K2Te3 in Pnma | r2SCAN+rVV10 | energy of formation: -0.86 eV per atom
Heusler LiNi2Ge in Fm-3m | r2SCAN | energy of formation: -0.33 eV per atom
MgPSe2S in C2/m | HSE06+D3 | energy of formation: -0.79 eV per atom
Co2GaGe2 in P-3m1 | PBEsol | energy of formation: -0.28 eV per atom